First-principles data

[ωB97X-D3(BJ)] gaseous AlH3(CO)⁺, doublet, in loosely held pieces, cation of: carbonyltrihydridoaluminium: Hirshfeld charge of the aluminum atom = 0.62 e, least positive hydrogen partial atomic charge (Hirshfeld) = -0.08 e, Hirshfeld charge of the most positive hydrogen atom = 0.09 e, Hirshfeld N_α − N_β for the Al atom = 0.77, lowest Hirshfeld spin population (N_α − N_β) on one H atom = 0.02, maximum Hirshfeld spin population on a single H atom = 0.09
[ωB97M-V//ωB97X-D3(BJ)] gaseous SMe, name: methanethiyl radical (remark: not checked against measurements): first vertical ionization energy = 9.26 eV, electron affinity at the fixed neutral geometry = 1.76 eV, negative-ion vertical detachment energy = 1.83 eV
[r2SCAN+rVV10] SF6 on amorphous SiO2 with 4.1 Si-CH3 groups/nm², intact molecule, surface coverage 0.69 nm^-2 (remark: one small patch, and a learned potential made the glass): net QTAIM charge of the adsorbate = -0.03 e, adsorption-induced change in vacuum level, ΔE_vac = 0.02 eV
[DFT-r2SCAN] HfZrO4 (Cmmm), In on Zr's site: net atomic charge of In from Bader analysis, defect charge state -1 = 2.03 e
[ωB97M-V//PBE0-D3(BJ)] gas-phase reaction Si(SiMe3)(NMe2)3 → Si(NMe2)3 + SiMe3: reaction enthalpy for bond cleavage at 298 K = 338.8 kJ mol⁻¹, ΔG_r at 298 K and 1 bar = 279 kJ mol⁻¹, ΔG_r at 500 K and 1 bar = 238 kJ mol⁻¹, ΔG_r at 700 K and 1 bar = 197 kJ mol⁻¹
[r2SCAN+rVV10] Hf0.25Zr0.75O2 (Pca2₁) doped with Ge at 3.12% of the cation sublattice, zero stress, single Zr24Hf7GeO64 SQS, single domain, axis 1 ∥ long axis, axis 3 ∥ P (fluorite reference): clamped-ion piezoelectric constant e33 = 0.63 C m⁻², internal-strain part of the piezoelectric stress constant e33 = -2.31 C m⁻², clamped-ion elastic constant C33 = 435 GPa
[PBE0-D3(BJ) on r2SCAN+rVV10 geometries] amorphous TiO2, reaction Ti-O + NH3 → Ti-NH2 + H-O of one molecule with one Ti-O bond, at one 1.78 Å bond picked for a low transition state, with the attacked Ti bonded to 5 O, and the leaving O to 2 Ti at an angle of 131° to the bond (remark: a learned potential made the glass): calculated E_g(Γ) before the molecule arrives = 4.96 eV, calculated supercell band gap at Γ with the unreacted molecule nearby = 4.94 eV
[scalar-relativistic r2SCAN] sulfur–krypton neutral-atom pair in isolation, lowest-lying electronic state obtained: highest occupied orbital eigenvalue ε_H at 1.8 Å = -5.40 eV, highest occupied orbital eigenvalue ε_H at 2 Å = -5.58 eV, highest occupied orbital eigenvalue ε_H at 2.2 Å = -5.73 eV, highest occupied orbital eigenvalue ε_H at 2.4 Å = -5.85 eV, highest occupied orbital eigenvalue ε_H at 2.6 Å = -5.98 eV, highest occupied orbital eigenvalue ε_H at 2.8 Å = -6.10 eV